Crystal & Symmetry & Case & Functional & Remark & Isotropic part of the ⁷⁷Se hyperfine interaction [MHz] & ⁷⁷Se anisotropic HFCC A$_{dip}$ (A∥ = A$_{iso}$ + 2A_dip) [MHz] \\
\hline
diamond cubic Si & Fd-3m & Sb on Si's site next to Se on Si's site, charge 0, spin 1/2, about C3v symmetry, nucleus: Se with 3 Si at 2.42 Å, part of the defect, 2.42 Å from the atom with the most spin & HSE06 & probably depends on the cell's size; the isotropic part lacks core polarization; in a test radical the isotropic part was over 25% off the all-electron value & 808 & 19.0 \\